Computed values

When Al₃Ga₃TeSe₂S₃ (P31m) (biaxial ε∥ = +2%, (0001) plane) is calculated with DFT-LDA, the theoretical minimum vertical band gap is 1.003 eV.
We ran TM on CaZnOTe (P63mc) and found that its theoretical minimum vertical band gap is 1.747 eV.
We ran r²SCANh on Ca4Sn2SeS7 (Pm) and found that its theoretical minimum vertical band gap is 1.710 eV.
We ran HSE on monoclinic AlNbO4 (C2/m) and found that its theoretical minimum vertical band gap is 5.366 eV.
We ran evGW@r²SCAN on ZrTi₂Sr₃O₉ (P3̄m1) (biaxial ε∥ = -2.4%, (0001) plane) and found that its theoretical minimum vertical band gap is 5.021 eV.
We ran HSE on AlGa₂SbTe₃ (Cm) (in the Ga₂AlAsTe₃ lattice) and found that its theoretical minimum vertical band gap is 0.939 eV.
When Cs₃FrCl₄ (Cmmm) is calculated with HSEsol, the theoretical minimum vertical band gap is 5.918 eV, the Voigt–Reuss–Hill shear modulus is 6.64 GPa, the Hill Young's modulus EH is 17.33 GPa, the Poisson's ratio (Hill) is 0.305, the isotropic aggregate VP is 2.500 km/s and the S-wave velocity of the polycrystalline material is 1.324 km/s.
We ran optB86b-vdW on SrPbHf2O6 (Imm2) (+2% uniaxial strain along [001], other dimensions held) and found that its theoretical minimum vertical band gap is 3.712 eV.